First-principles data

We ran DFT-r2SCAN on a (111) slab of gupeiite (triiron silicide) and found that its specific surface energy is 2.38 J/m2.
When Sr3Bi2Te2S4 in R-3m is calculated with vdW-DF-cx, the E_exfol is 21.0 meV/Å^2.
We ran the study of adsorption in HSE06+D4 (starting from r²SCAN's structures) on a (001) slab of Ta3Al2Si4 in C2 and found that its ΔE_H* (HSE06+D4) is -0.81 eV.
We ran BEEF-vdW against the same mixture relaxed again on lanthanum polyphosphate (LaP3O9) in C2221 (compare: mixture) and found that its reaction energy for formation from competing phases with the BEEF-vdW functional is -14 meV/atom.
We ran DFT-r2SCAN on a (210) slab of B20 rhodium monosilicide in P213 and found that its specific surface energy is 1.68 J/m2.
When an isolated Pd impurity in Zr5BN4 in I4/m is calculated with DFT-r2SCAN, the enthalpy of dissolution per Pd atom is 1.91 eV, the Pd solution enthalpy at saturation is 3.03 eV and the misfit volume of Pd is 10.3 Å3.
When Mg2ZnSeS2 in Cmc21 is calculated with DFT-r2SCAN, the calculated density is 3.13 g/cc, the energy relative to competing phases is 36 meV/atom and the cohesive energy is 3.59 eV atom⁻¹.
We ran DFT-HSE06 on Fe-langasite Sr3Fe3TaSi2O14 and found that its calculated energy gap is 4.14 eV.
We ran a fit to the RPA's screening (on r²SCAN's bands) on In2Ga4O9 in P-3c1 and found that its range-separation parameter μ is 1.45 Å⁻¹.
When Ag32Sn7ReSe32 in Cm is calculated with r²SCAN+rVV10 (remark: the magnetic order is undecided), the net magnetic moment μ is 0.02 μ_B/atom.
When La2Si in I4/mmm is calculated with DFT-r2SCAN, the maximum local moment m_max is 0.11 μB, the saturation magnetisation μ_0M_s is 0.00 T, the unsigned degree of spin polarisation at E_F is 0.00 % and the energy advantage of parallel spin alignment over the best alternative arrangement is -16.9 meV per magnetic atom.
When pyrochlore terbium tin oxide is calculated with DFT-r2SCAN, the bulk modulus B is 189 GPa.